Calculated properties

Crystal & Symmetry & System & Functional & Remark & Result \\
\hline
In2PAs & Pmc21 & - & LAK & doubtful: it includes the strain energy of another functional's geometry & formation energy -0.44 eV/atom \\
TaVIrCo$_{2}$ & #65 & - & GGA-PBEsol & - & density of states within about 0.4 eV of the Fermi level 0.924 states/eV per atom; energy of mixing from Ta2IrCo2 and V2IrCo2 in the P4/mbm structure 29.85 meV/atom \\
(100)-oriented ZrBi surface & #129 & 11.9 Å thick film & PET-OMAD-S (machine-learned potential) & - & surface energy 1.28 J/m2 \\
Fe$_{2}$Co$_{2}$Ge & - & (0001) slab, film thickness ~12 Å, plane indexed on the ordered lattice, Ru replacing the outermost Fe atoms & DFT-LDA & - & density of states within about 0.2 eV of the Fermi level 1.036 states/eV per atom; spin polarisation near the Fermi level -39.35 %; largest spin moment on one atom 2.286 μB \\
Ti$_{2}$Pt$_{2}$Se$_{7}$Te & #6 & neutral Pt on the Ti site (site 2 of 2), supercell of 24 atoms & GGA-PBEsol & - & density of states within about 0.4 eV of the Fermi level 0.324 states/eV per atom \\
LaAuAl$_{5}$Ga & #99 & - & DFT-LDA & doubtful: it includes the strain energy of another functional's geometry & energy of mixing from LaAuGa6 and LaAuAl6 in the P4/mmm structure -59.48 meV/atom \\
MgInAl & P4/nmm & neutral Al-on-In antisite, 54-atom cell, from the pure elements & HSE06 hybrid DFT & doubtful: it includes the strain energy of another functional's geometry & formation energy 0.25 eV \\
Ta$_{5}$S$_{8}$ & #12 & isolated sheet, 1-layer & r²SCAN+D3(BJ) & - & work function 5.86 eV \\
(110)-oriented SnSiGe$_{2}$ surface & #44 & d$_{slab}$ = 11.8 Å, hydrogen termination & GGA-PBEsol & - & ionization energy 4.46 eV \\
NaH$_{4}$AsO$_{5}$ & #11 & - & HSE06 hybrid DFT & - & calculated widest gap near the Fermi level 6.054 eV; calculated gap between filled and empty levels 6.054 eV \\
Fe3As & Pm-3n & Pb substituting for As, 1 in 8 & r2SCAN meta-GGA & - & density of states within about 0.4 eV of the Fermi level 0.539 states/eV per atom; spin polarisation near the Fermi level -39.32 %; net spin moment of the cell 64.05 μB; largest spin moment on one atom 2.797 μB \\
Y$_{2}$Co$_{3}$RhB$_{4}$C$_{2}$ & #21 & - & SevenNet-0 (machine-learned potential) & - & formation energy -0.51 eV/atom \\
(11$\bar{2}$0)-oriented NaFeO$_{6}$I surface & #149 & 10.0 Å thick film & PBEsol+U & - & largest spin moment on one atom 3.646 μB \\
NbMo$_{2}$SSe$_{5}$ & #8 & isolated sheet, layer count 2 & BEEF-vdW & doubtful & work function 5.77 eV \\
(010)-oriented ScIn$_{4}$N$_{5}$ surface & #8 & 5.3 Å thick film & r²SCAN+D3(BJ)-ATM & - & electron affinity 4.02 eV \\
Ag$_{4}$Al$_{7}$ & #1 & Zn-for-Ag substitution (site 2 of 4), 1 out of 12 & GGA-PBEsol & - & density of states within about 0.4 eV of the Fermi level 0.298 states/eV per atom \\
Sc$_{5}$IrZn$_{4}$ & #123 & - & MACE-MPA-0 (machine-learned potential) & - & volume 18.2 Å³/atom \\
Zr$_{6}$PdIn & #200 & neutral Zr on the In site, supercell of 32 atoms & HSE06 hybrid DFT & - & density of states within about 0.4 eV of the Fermi level 0.904 states/eV per atom \\
GaAl$_{2}$Se$_{3}$ & #12 & - & r2SCAN meta-GGA & doubtful: it includes the strain energy of another functional's geometry & formation energy -0.79 eV/atom \\
Zr2TaRh & P4/mmm & (110) surface, 7.0 Å film & r2SCAN meta-GGA & - & density of states within about 0.2 eV of the Fermi level 1.290 states/eV per atom \\
(11$\bar{2}$0)-oriented Nb$_{4}$W$_{2}$Mo$_{3}$ surface & #164 & 4.5 Å thick film & GGA-PBEsol & - & work function 4.49 eV \\
ZrV$_{2}$Ge$_{2}$ & #127 & - & GGA-PBEsol & - & formation energy -0.43 eV/atom \\
(100)-oriented Sr$_{2}$Cu$_{2}$CoO$_{2}$Se$_{2}$ surface & #139 & 5.8 Å thick film & SevenNet-0 (machine-learned potential) & - & surface energy 0.67 J/m2 \\
BaMgGa & #129 & - & MGGAC & - & density of states within about 0.4 eV of the Fermi level 0.660 states/eV per atom \\
(010)-oriented BaPtZn$_{3}$ surface & #36 & 18.0 Å thick film & r²SCAN+SOC & doubtful: it includes the strain energy of another functional's geometry & surface energy 0.56 J/m2 \\
Ca$_{4}$Y$_{7}$PbO$_{16}$ & #5 & intermediate pair & SevenNet-l3i5+D3(BJ) (machine-learned potential) & - & interaction energy of the pair (negative for attraction) -0.153 eV \\
TaSn$_{2}$S$_{2}$Se$_{4}$ & #156 & neutral Se monovacancy (site 3 of 4), supercell of 36 atoms & r2SCAN meta-GGA & - & density of states within about 0.4 eV of the Fermi level 0.265 states/eV per atom \\
VMn$_{2}$As & #225 & - & GGA-PBEsol & - & lattice constant a 5.655 Å; density 8.658 g/cm³; mean distance to the nearest neighbour 2.449 Å; shortest distance between two atoms 2.449 Å \\
InSn3Te4 & P4/mmm & Ga substituting for Sn (site 1 of 2), 1 in 12 & GGA-PBEsol & doubtful & substitution energy 0.19 eV \\
Sn$_{2}$GeTe$_{3}$Se & #8 & - & HISS+SOC & - & volume 30.1 Å³/atom \\
CdZnSeTe & #24 & neutral Zn on the Cd site (site 2 of 2), 32-site supercell, all Δμ = 0 relative to the elemental phases & optB88-vdW & doubtful: it includes the strain energy of another functional's geometry & formation energy -0.22 eV \\
Mo$_{4}$SSe$_{3}$Te$_{4}$ & #1 & neutral S on the Mo site (next to 2 S, 2 Se and 2 Te), 24-site supercell, all Δμ = 0 relative to the elemental phases & r²SCAN+rVV10 & - & formation energy 4.30 eV \\